{"compound": "gas-phase reaction Rh(dmap)3 + H2 → RhH(dmap)2 + Hdmap", "system": "dmap: 1-dimethylamino-2-propoxo", "method": "r2SCAN-D4//PBE0-D3(BJ)", "remark": "not checked against measurements", "reaction enthalpy at 298 K [kJ mol⁻¹]": -8.4}
{"compound": "bare W(110)", "system": "reaction [C5H14NSi]* + Hf(OtBu)4 → OtBu* + [C5H14NSi]Hf(OtBu)3* (Hf(OtBu)4 = tetrakis(tert-butoxo)hafnium) at a full inhibitor layer of (dimethylamino)trimethylsilane (bound by SiMe3(NMe2) → SiC5H14N* + ½ H2; 2.0 per nm²), 1.48 nm² cell, gas at 10 Pa", "method": "transition-state theory on r2SCAN+rVV10", "remark": "not checked against measurements; from a constrained structure, not a true saddle; the final products' energy is unknown; with estimated vibrations", "log10 of the net rate per site in s⁻¹ at 150 °C, ignoring competing reactions": -32.6, "log10 of the net rate per site in s⁻¹ at 250 °C, ignoring competing reactions": -27.8, "log10 of the net rate per site in s⁻¹ at 350 °C, ignoring competing reactions": -24.5}
{"compound": "gas-phase reaction Sn(NMe2)4 → Sn(NMe2)3 + NMe2", "method": "PBE0-D3(BJ)", "remark": "not checked against measurements", "BDE at 298 K [kJ mol⁻¹]": 210.8, "entropy of reaction at 298 K and 1 bar [J/(mol K)]": 204}
{"compound": "isolated neutral As–Ir atom pair", "system": "most stable electronic state found, E = 0 for the dissociated atoms", "method": "scalar-relativistic LDA", "remark": "not checked against measurements", "potential energy of interaction with the atoms 0.35 Å apart [eV]": 8699.6, "potential energy of interaction with the atoms 0.4 Å apart [eV]": 5947.6, "potential energy of interaction with the atoms 0.45 Å apart [eV]": 4194.3, "potential energy of interaction with the atoms 0.5 Å apart [eV]": 3001.8, "potential energy of interaction with the atoms 0.6 Å apart [eV]": 1565.8, "potential energy of interaction with the atoms 0.7 Å apart [eV]": 868.7}
{"compound": "amorphous HfO2 with 6.7 OH per nm²", "system": "reaction Ru(chd)(CO)3 → Ru(chd)(CO)2* + CO (Ru(chd)(CO)3 = tricarbonyl(1,3-cyclohexadiene)ruthenium), 1.19 nm² cell, gas at 10 Pa", "method": "transition-state theory on ωB97M-V//r2SCAN+rVV10", "remark": "r2SCAN+rVV10 missed its lab check on sticking probabilities; one patch of a glass that a learned potential made", "log10 of the net rate per site in s⁻¹ at 150 °C, ignoring competing reactions": -6.7, "log10 of the net rate per site in s⁻¹ at 250 °C, ignoring competing reactions": -5.7, "log10 of the net rate per site in s⁻¹ at 350 °C, ignoring competing reactions": -4.9, "log10 of the net rate per site in s⁻¹ at 450 °C, ignoring competing reactions": -4.4}
{"compound": "the aqueous cleavage of the Sn-O bond of Sn(CH3)(OH)2-OSn(OH)2CH3 (a cluster model of a tin-oxo resist) by oxalic acid", "system": "3 further explicit waters, etchant at 1 mol/L, an alternative to the lowest path found, a path on which the metal first binds the new group", "method": "LC-ωPBE-D3(BJ)/SMD//B3LYP-D4", "remark": "this method missed its lab check; rough, as a constrained structure stands in for a saddle; the metal has fewer neighbors than in many solids, so may react far more easily than its film; the metal may hold too few waters; ωB97M-V's barriers on metals are below measured ones; forms with a further bridge, which can be much lower, were left out", "Gibbs energy of activation at 25 °C taken as the largest increase from the reactants or any preceding minimum [kJ mol⁻¹]": 37.6}
{"compound": "the reaction CH3C* → CH3* + C* on Ni/Si-terminated NiSi(111)", "method": "harmonic transition-state theory on RPBE//rev-vdW-DF2", "remark": "the surface itself rearranges", "common logarithm of the rate constant of the back reaction in s⁻¹ per site, at 300 °C and unit coverages": -7.1}
{"compound": "sublimation of 2 mol of solid InBr3 to 1 mol of gaseous In2Br6", "system": "layered, space group C2/m, Z = 2 per primitive cell", "method": "rev-vdW-DF2", "remark": "this method missed its lab check on differences between like compounds; the volume may be wrong, to judge by measurements", "zero-point energy difference (gas − solid) [kJ mol⁻¹]": -2.7}
{"compound": "coincidence interface of Si-terminated NiSi2(111) with O-terminated α-quartz SiO2(0001)", "system": "7:4 supercell match, relative rotation 19.1°, with the strain (2.4% and 2.4%) applied to SiO2", "method": "r2SCAN", "remark": "an idealized interface; a lower structure may exist; the partner has distorted", "shortest distance between nickel and oxygen atoms on opposite sides of the interface [angstrom]": 3.16, "shortest distance between nickel and silicon atoms on opposite sides of the interface [angstrom]": 3.82, "shortest distance between silicon and oxygen atoms on opposite sides of the interface [angstrom]": 1.61, "shortest Si-Si distance across the interface [Å]": 3.04}
{"compound": "Co interstitial inside the layer of free-standing monolayer 2H-MoTe2", "method": "HSE06", "remark": "such sites, shapes and spins missed their lab check", "total magnetic moment (spin only) in charge state +2 [μ_B]": 3, "d(Co–Mo) to the nearest neighbour at q = +2 [angstrom]": 2.39, "net Bader charge of Co in the +2 charge state [e]": 0.05, "total magnetic moment (spin only) in charge state +1 [μ_B]": 2, "d(Co–Mo) to the nearest neighbour at q = +1 [angstrom]": 2.36, "net Bader charge of Co in the +1 charge state [e]": 0.07}
{"compound": "freestanding ZrO2 membrane with (001) faces and 6 cation layers, derived from the polar oIII polymorph (Pca2_1)", "system": "polar axis c, 1×2 cell, with 2 × (OH⁻ added on the positive face and H⁺ added on the negative face), doped with 2 N for O and 1 O vacancy per 53 Å² cell, dopants in the middle layers", "method": "PBEsol on r2SCAN+rVV10 geometries", "remark": "not checked against measurements; the doped film is only metastable", "ΔE_sol (reactant NH3, product H2O) [eV per N]": 2.786}
{"compound": "CH2CHCH2O adsorbed on Rh(111) precovered with 5.7 CO per nm²", "system": "1.57 nm² cell", "method": "optB88-vdW//rev-vdW-DF2", "remark": "the same calculation in rev-vdW-DF2 missed its lab check on clean surfaces", "ΔEf (vs. CH4(g), H2O(g), H2(g)) [eV]": 2.27}
{"compound": "gas-phase abstraction Co(tmeda)Cl2 + CH3 → Co(CH3N(CH3)CH2CHN(CH3)CH3)Cl2 + CH4", "system": "tmeda: tetramethylethylenediamine", "method": "ωB97M-V//ωB97X-D3(BJ)", "remark": "this method missed its lab check on transition metals' reaction enthalpies; spin-contaminated", "enthalpy of reaction at 298 K [kJ mol⁻¹]": -42.6, "ΔG_rxn (100 °C, 1 bar) [kJ mol⁻¹]": -45.7, "ΔG_rxn (200 °C, 1 bar) [kJ mol⁻¹]": -46.0, "ΔG_rxn (300 °C, 1 bar) [kJ mol⁻¹]": -46.1, "ΔG_rxn (400 °C, 1 bar) [kJ mol⁻¹]": -46.1}
{"compound": "gas-phase reaction [AlH2Me]2 → 2 AlH2Me", "method": "ωB97M(2)//PBE0-D3(BJ)", "remark": "not checked against measurements", "ΔH_298K of dissociation [kJ mol⁻¹]": 142.2}
{"compound": "a-InGaZnO4 (cooling rate 270 K/ps)", "system": "Ga atom (bonded to 5 O; to 4 O without the defect; 3.85 Å from the defect) at an O vacancy holding one H (charge -1; as H on metal; the missing O was bonded to 1 In, 1 Ga and 1 Zn; nearest metals Zn at 1.6 Å, In at 2.0 Å, Ga at 2.5 Å, Zn at 3.1 Å and Zn at 3.5 Å)", "method": "HSE06 on r2SCAN geometries", "remark": "such values missed their lab check; a learned potential made the glass; it may ionize in a larger cell; metals trap two of the electrons, and in HSE06 such forms are almost never as stable as charge +1; includes a lasting rearrangement of the glass; the sign means little, as η is near 1", "⁷¹Ga quadrupole coupling constant (C_Q) [MHz]": -17.2}
{"compound": "the reaction NCCN* → 2 CN* on Ir(111)", "method": "rev-vdW-DF2", "remark": "not checked against measurements", "energy of reaction with all species adsorbed separately [eV]": -0.45}
{"compound": "gaseous diethylzinc (ZnEt2)", "system": "C atom (bonded to 2 H, C and Zn; one of 2 alike), isolated, in vacuum", "method": "HSE06 ΔSCF on r2SCAN+rVV10 geometries", "remark": "its lab check passed, but lacked some of these elements", "C 1s BE (vs. E_vac, one-point calibration to experiment) [eV]": 289.47, "C 1s binding energy shift relative to C bonded to 4 H in gas-phase CH4 [eV]": -1.37}
{"compound": "surface reaction CH2C_ads → CH2_ads + C_ads at the Al/Sc-terminated (111) surface of Al3Sc", "method": "rev-vdW-DF2", "remark": "not checked against measurements; an adsorbed atom has sunk below the surface", "energy of reaction with all species adsorbed separately [eV]": -0.61}
{"compound": "GeH2(SiH3)-SiH3(aq)", "system": "dash indicates the target bond, before onset of attack", "method": "B3LYP-D4/C-PCM", "Ge–Si(leaving group) distance [angstrom]": 2.391}
{"compound": "(Al, Sb) co-doped anatase TiO2 (2 Al_Ti + 2 Sb_Ti in 8 f.u.)", "system": "lowest-energy config. found, stress = 0, SG C2/m, ideal anatase axes, a ≤ b", "method": "LDA", "remark": "the same calculation in PBEsol on the r2SCAN+rVV10 structure missed its lab check", "optical dielectric constant along the a axis": 5.21, "ε∞ along b": 5.10, "optical permittivity ε∞ along c": 4.86}
{"compound": "reaction Cu(dmap)2* → Cu(dmap)* + dmap* on Al-terminated θ-CuAl2(001) precovered with 3.8 CH3 per nm²", "system": "1.83 nm² cell, dmap: 1-dimethylamino-2-propoxide", "method": "rev-vdW-DF2", "remark": "this method missed its lab check on clean surfaces' barriers; the saddle has no imaginary mode on a rigid slab; the surface itself rearranges; the layer rearranges into a higher form than its reference, and a lower one may exist; the search may have missed a lower arrangement of the layer; it binds differently on the clean surface", "coverage-induced shift of the transition-state energy from its clean-surface value, both relative to the gas phase [eV]": -0.01}
{"compound": "Si2ON2", "space_group": "Cmc21", "system": "interstitial Au", "method": "DD-RSH-CAM", "remark": "a lower state may be missing; the carriers may be the host's own; this method missed its lab check on levels", "photoluminescence linewidth at 300 K for recombination of a valence-band hole with the defect in charge state 0 [eV]": 0.68}
{"compound": "elementary step CH3NC(CH3)NCH2* + O* → CH3NC(CH3)NCH* + OH* on Ru(0001)", "method": "harmonic transition-state theory on RPBE//rev-vdW-DF2", "log10 of the forward rate coefficient in s⁻¹ per surface site at 200 °C, for unit coverages of the reactants": -1.6, "log10 of the forward rate coefficient in s⁻¹ per surface site at 300 °C, for unit coverages of the reactants": 1.0, "log10 of the forward rate coefficient in s⁻¹ per surface site at 400 °C, for unit coverages of the reactants": 2.9, "common logarithm of the rate constant of the back reaction in s⁻¹ per site, at 300 °C and unit coverages": 4.9}
{"compound": "non-crystalline SiO2 carrying 4.1 OH per nm² of surface", "system": "Si atom (in C7H20NSi, which has no bond to the surface; bonded to 3 C and N) of reacted SiMe3(NEt2) (turned into C7H20NSi (with H from the slab, with no bond to the surface)), adsorbed at an areal density of 0.69/nm²", "method": "PBEsol ΔSCF on r2SCAN+rVV10 geometries", "remark": "its lab check passed, but had no case like this; one small patch, and a learned potential made the glass; the surface is metastable, as it has a lower form; other products may be lower", "Si 2p3/2 binding energy (referenced to the vacuum level of the adsorbate-free surface, calibrated to one measured line) [eV]": 106.75, "Si 2p3/2 CLS relative to the substrate component [eV]": -1.84}
{"compound": "gaseous CHFI", "system": "name: fluoroiodomethyl radical", "method": "ωB97M-V without VV10//ωB97X-D3(BJ)", "remark": "not checked against measurements", "mean static electronic polarisability [Å^3]": 7.28}
{"compound": "Si–N bond cleavage in the silicon nitride cluster model Si(NHSiH3)2(OH)-NHSiH3 by HF with acetic acid in aqueous solution", "system": "associative alternative to the most favorable pathway found, 1 M etchant as a preformed complex, 3 added explicit waters", "method": "LC-ωPBE-D3(BJ)/SMD//B3LYP-D4", "remark": "this method missed its lab check; ωB97M-V's Si-N barriers are far below those from measured etch rates", "Gibbs energy of activation at 25 °C taken as the largest increase from the reactants or any preceding minimum [kJ mol⁻¹]": 34.9}
{"compound": "pre-reactive complex for gas-phase ligand exchange between IrF6 and BH3 to form IrHF5 and BH2F", "system": "quartet state", "method": "r2SCAN-D4//ωB97X-D3(BJ)", "remark": "not checked against measurements; strong spin-orbit coupling is left out", "H − H(separated reactants) at 298 K [kJ mol⁻¹]": -44.4}
{"compound": "aqueous oxidation of the Si-Si bond of Si(SiH3)(OH)2-SiH3 (a cluster model of silicon) by H2O2 with H3O⁺", "system": "nonconcerted oxidation, 3 additional explicit H₂O, 1 M preformed etchant complex", "method": "ωB97M-V/SMD//B3LYP-D4", "remark": "this method missed its lab check", "ΔE_elec of the reactant complex vs. separated reactants [kJ mol⁻¹]": -50.7, "electronic energy of the first transition state (Si–O bond formation with hydrogen transfer) with respect to the isolated reactants [kJ mol⁻¹]": -0.7, "E_elec rel. to isolated reactants (INT, adduct) [kJ mol⁻¹]": -3.4, "electronic energy of the second transition state relative to the separated reactants (Si-O forms, Si-Si breaks, O-O breaks and 3 H transfers) [kJ/mol]": 32.2, "electronic energy of the exit-channel complex relative to the separated-reactant asymptote [kJ mol⁻¹]": -597.2}
{"compound": "amorphous indium-gallium oxide (3:1 In:Ga)", "system": "O atom (bonded to 2 In and 1 Ga; to 4 In without the defect; 2.30 Å from the defect) at an O vacancy holding one H (charge -1; as H on metal; the missing O was bonded to 4 In; nearest metals Ga at 1.6 Å, In at 2.2 Å, In at 2.3 Å, In at 2.6 Å and In at 3.7 Å)", "method": "LAK on r2SCAN geometries", "remark": "such values missed their lab check; a learned potential made the glass; it may ionize in a larger cell; metals trap two of the electrons, and in HSE06 such forms are almost never as stable as charge +1", "C_Q(¹⁷O) [MHz]": 2.87}
{"compound": "c-BAs", "system": "Cr-on-B substitution, charge state +1, 2 unpaired electrons", "method": "r2SCAN + T-matrix", "remark": "not checked against measurements; leaves out scattering by the defect's spin or reorientation", "frequency of resonant phonon scattering [THz]": 3.0}
{"compound": "Ta2AlC MAX phase", "space_group": "P63/mmc", "method": "TASK", "remark": "not checked against measurements", "ρ₀λ product along a (constant mean free path approximation) [×10⁻¹⁶ Ω m²]": 10.4, "(ρ₀λ)_c, constant mean free path [×10⁻¹⁶ Ω m²]": 48.4, "product of bulk resistivity and electron mean free path, averaged over current directions, with constant mean free path [×10⁻¹⁶ Ω m²]": 14.0}
{"compound": "H-covered GaP(001)-2×2", "system": "reaction Mg(C5H5)2(g) + H* → MgC5H5* + C5H6(g) (exchange with a surface group; the molecule's C atom bonds to the surface group's H atom, and the rest of the molecule stays on the surface) at a surface P atom, one H on each dimer, 1.18 nm² cell", "method": "HSE06-D3(BJ)//r2SCAN+rVV10", "remark": "not checked against measurements", "transition-state energy relative to the adsorbed state [eV]": 1.11, "ΔETS with reactants at infinite separation as reference [eV]": 0.15, "ΔE‡_rev (adsorbed products) [eV]": 0.75, "overall barrier height, largest energy difference between any state and a later, higher one, counting desorption [eV]": 1.11}